1. Mn2NiAuN (P4/mmm, No. 123): r²SCAN shortest Ni–N bond length 1.91 Å, shortest Mn–N bond length 2.01 Å, shortest Mn–Au bond length 2.77 Å
2. C13H28N2O13 (P1): r2SCAN+rVV10 volume 8 Å³ per atom
3. CsK2PuCl6 (R3, No. 146): r2SCAN+rVV10 shortest Pu–Cl bond length 2.73 Å, shortest K–Cl bond length 3.02 Å, shortest Cs–Cl bond length 3.34 Å
4. (XeF2)(IF5) (I4/m, No. 87): r2SCAN+rVV10 m_e* 4.00 m₀
5. Rb3SBr (Pnma, No. 62): r2SCAN+rVV10 mean net atomic charge of Rb from Bader analysis 0.79 e, mean net atomic charge of S from Bader analysis -1.52 e, mean net atomic charge of Br from Bader analysis -0.85 e
6. parageorgbokiite (Cu5O2(SeO3)2Cl2): r²SCAN electron effective mass along b 6.0 m₀, effective electron mass at 7° to the [101] direction 15 m₀, effective mass m_n* for electrons 25° away from the a axis 22 m₀
7. Mg5Zn3 (I4/mmm, No. 139): r²SCAN absorption cross section per particle volume (C_abs/V) for a small sphere immersed in water, 400 to 700 nm 5.4 μm²/μm³, absorption cross section per particle volume (C_abs/V) for a small sphere immersed in water, 700 to 1350 nm 1.6 μm²/μm³
8. Cs2CdZn3F12 (R-3m, No. 166): r²SCAN ΔE_f -2.4 eV atom⁻¹
9. Co5NiIr6 (Immm): r²SCAN ΔE_f 0.1 eV atom⁻¹
10. C13H14Br2Ti (C2/c, No. 15): r2SCAN+rVV10 theoretical VBM–CBM gap 1.9 eV
11. Sr2LaIrO6 (C2/m, No. 12): r²SCAN electron effective mass along b 4.0 m₀, effective mass m_n* for electrons 3° away from the a axis 6.7 m₀, effective mass of electrons at an angle of 3° to the normal of the ab plane 7.1 m₀
12. RbKPuF6 (P-31c): r2SCAN shifted to the HSE06 gap static refractive index n(0) 1.41, high-frequency dielectric constant 1.97, index of refraction n for 589 nm light 1.41, long-wavelength birefringence 0.034, optical birefringence at 589 nm 0.036, Abbe number V_d 79
13. Co4Ni4Ir (I4/mmm, No. 139): r²SCAN real part of the dielectric function at 633 nm -13, imaginary part of the dielectric function at 633 nm 24
14. Fe5V14O32 (P1, No. 1): r2SCAN+U 3d-projected local density of states at the Fermi level per eV per iron atom 0.15, 3d-projected local density of states at the Fermi level per eV per vanadium atom 0.32, 2p-projected local density of states at the Fermi level per eV per oxygen atom 0.036
15. Zr2Cu2Au (P4/mbm, No. 127): r²SCAN bulk modulus 146 GPa
16. Sc3Cu2Zn4 (C2/m, No. 12): r²SCAN single-crystal elastic constant C46 -15.1 GPa